Calculated properties

1. Mg2VO3 [Immm], neutral V vacancy, 48-atom cell: r2SCAN+rVV10 net spin moment of the cell 1.061 μB, largest spin moment on one atom 2.285 μB
2. tetragonal HgZn$_{2}$SSe$_{2}$ [I$\bar{4}$m2], (100) slab, 8.0 Å slab: DFT (r2SCAN) electron affinity 4.22 eV
3. tetragonal YZnGa$_{5}$ [P4/mmm], neutral Y self-interstitial ($\mathrm{Y_{i}}$), calculated in a cell of 28 atoms: DFT (r2SCAN) density of states within about 0.4 eV of the Fermi level 0.317 states/eV per atom
4. tetragonal CsK$_{4}$CuO$_{2}$Se [P4/mmm], As-on-O substitution ($\mathrm{As_{O}}$), site fraction 1/8: hybrid DFT (HSE06) calculated gap between filled and empty levels 1.053 eV, net spin moment of the cell 1 μB, largest spin moment on one atom 0.280 μB
5. Fe7Ni [I4/mmm]: DFT (r2SCAN) lattice constant a 4.027 Å, lattice constant c 11.48 Å
6. orthorhombic NaH$_{3}$O$_{2}$ [Pbca]: rVV10 (remark: doubtful: it relaxed to a cell whose proportions differ from the given one's by over 8%) calculated smallest direct gap 4.047 eV
7. rhombohedral Rb$_{4}$KH$_{5}$ [R$\bar{3}$m]: hybrid DFT (HSE06) lattice constant a 4.208 Å, lattice constant c 51.59 Å, density 2.430 g/cm³, mean distance to the nearest neighbour 2.968 Å, shortest distance between two atoms 2.906 Å
8. trigonal Rb$_{2}$KRhCl$_{6}$ [P$\bar{3}$m1], (11$\bar{2}$0) slab, 10.5 Å slab: vdW-DF-cx electron affinity 4.09 eV
9. tetragonal Ta$_{3}$WRu$_{2}$ [P4/mmm], neutral vacant Ta site ($\mathrm{Va_{Ta}}$) (8-fold site), 24-atom supercell, referenced to the pure elements: DFT (r2SCAN) formation energy 1.64 eV
10. CrB-type TiB, (100) slab, 8.1 Å slab: rMS-RPBEl (remark: doubtful: it includes the strain energy of another functional's geometry) surface energy 3.25 J/m2
11. Ag2CuInSe4 [I-42m], (100) surface, 14.2 Å film: r2SCAN+SOC (remark: doubtful: it includes the strain energy of another functional's geometry) surface energy 0.30 J/m2
12. monoclinic VCdI$_{4}$ [C2/m]: MACE-MPA-0+D3(BJ) (machine-learned potential) shear modulus (Hill average) 10.42 GPa, Young's modulus (Hill average) 26.18 GPa, Poisson's ratio (Hill average) 0.257
13. monoclinic Cu$_{6}$Zn$_{5}$Ge [P2/m], (001) slab, 12.7 Å slab: vdW-DF3-opt1 density of states within about 0.2 eV of the Fermi level 0.292 states/eV per atom
14. rhombohedral CoCu$_{2}$Al$_{2}$ [R3m], In-on-Al substitution ($\mathrm{In_{Al}}$) (next to 9 Al and 3 Co), site fraction 1/14: DFT (r2SCAN) lattice constant a 2.706 Å, lattice constant c 31.02 Å, mean distance from the doped site to its 12 nearest neighbours 2.757 Å, change in volume per atom 2.077 %
15. Cs2LiCrBr6 [P-3m1], (10-10) surface, 19.3 Å film: DFT-PBEsol magnetic moment 0.30 μB/atom
16. rhombohedral Ba$_{2}$Pd$_{6}$CuP [R$\bar{3}$m], (11$\bar{2}$0) slab, 10.2 Å slab: DFT-PBEsol work function 3.80 eV
17. trigonal Pu$_{2}$O$_{3}$ [P$\bar{3}$m1], neutral H interstitial ($\mathrm{H_{i}}$), calculated in a cell of 30 atoms: PBEsol+U net spin moment of the cell 59 μB, largest spin moment on one atom 4.218 μB
18. tetragonal Co$_{2}$AgCu [I4/mmm]: hybrid DFT (HSE06) (remark: doubtful: the cells may be in different spin or electronic states, so their differences needn't come from the stated change) magnetic moment 1.01 μB/atom
19. Au2SnBi2 [P21/m], (010) surface, 8.6 Å film: hybrid DFT (HSE06) (remark: doubtful: it includes the strain energy of another functional's geometry) surface energy 0.34 J/m2
20. rhombohedral CdS [R3m], neutral vacant S site ($\mathrm{Va_{S}}$) (site 3 of 4), Cd-rich limit, 32-atom supercell: DFT-PBEsol formation energy 1.48 eV
21. tetragonal Ti$_{8}$Co$_{5}$Ir$_{3}$ [I4/mmm]: PET-OMat-S (machine-learned potential) shear modulus (Hill average) 63.05 GPa, Young's modulus (Hill average) 168.7 GPa, highest zone-centre vibration of the computed cell 330.7 cm⁻¹, Poisson's ratio (Hill average) 0.338, longitudinal speed of sound in a polycrystal 5.286 km/s, transverse speed of sound in a polycrystal 2.615 km/s
22. cubic KRbCd$_{2}$F$_{6}$ [Fm$\bar{3}$m]: DFT-PBEsol (remark: doubtful) hole mass (harmonic mean over directions) 0.922 m_e
23. tetragonal MnAl$_{3}$ [I4/mmm], Pb-on-Al substitution ($\mathrm{Pb_{Al}}$) (site 1 of 2), site fraction 1/27: PBEsol+DMFT largest lasting moment of a d shell in the paramagnet 1.777 μB, largest instantaneous moment of a d shell 2.462 μB
24. trigonal SrMgZn$_{2}$Ge$_{2}$ [P$\bar{3}$m1], (11$\bar{2}$0) slab, 10.7 Å slab: HSE12s density of states within about 0.2 eV of the Fermi level 0.068 states/eV per atom
25. triclinic MoV$_{3}$S$_{8}$ [P1], As-on-S substitution ($\mathrm{As_{S}}$) (site 5 of 8), site fraction 1/16: PBEsol+DMFT largest lasting moment of a d shell in the paramagnet 0.584 μB, largest instantaneous moment of a d shell 1.861 μB
26. tetragonal HfCoAl$_{2}$ [P4/mmm], Ti-on-Hf substitution ($\mathrm{Ti_{Hf}}$), site fraction 1/8: hybrid DFT (HSE06) (remark: doubtful) net spin moment of the cell 9.08 μB
27. monoclinic Zn$_{4}$SnSi$_{3}$P$_{8}$ [C2]: vdW-DF-cx (remark: doubtful: it includes the strain energy of another functional's geometry) energy of mixing from ZnSnP2 and ZnSiP2 in the I-42d structure 12.8 meV/atom
28. BaCaZnS3 [Cmcm], neutral Ca vacancy, 36-atom cell: r2SCAN+D3(BJ)-ATM (remark: doubtful: the moment doesn't fit the electron count, so bands are partly filled on this k-mesh) calculated widest gap near the Fermi level 2.442 eV, calculated gap between filled and empty levels 0.000 eV
29. orthorhombic Cu$_{2}$ZnSnSe$_{2}$Te$_{2}$ [Fmm2]: DFT-PBEsol volume 25.3 Å³/atom
30. monoclinic In$_{3}$Ga$_{3}$PAs$_{5}$ [Cm], Zn-on-Ga substitution ($\mathrm{Zn_{Ga}}$) (site 2 of 3), site fraction 1/9: DFT-PBEsol (remark: doubtful) substitution energy 0.56 eV
31. monoclinic Ni$_{2}$Ge$_{3}$O$_{8}$ [C2/m], (100) slab, 4.7 Å slab: hybrid DFT (HSE06) magnetic moment 0.31 μB/atom
32. monoclinic TlIn$_{2}$N$_{3}$O$_{6}$ [C2]: MACE-MPA-0 (machine-learned potential) (remark: doubtful: it relaxed to a cell whose proportions differ from the given one's by over 8%) shear modulus (Hill average) 4.18 GPa, Young's modulus (Hill average) 10.62 GPa, highest zone-centre vibration of the computed cell 1241 cm⁻¹, Poisson's ratio (Hill average) 0.271, longitudinal speed of sound in a polycrystal 1.726 km/s, transverse speed of sound in a polycrystal 0.967 km/s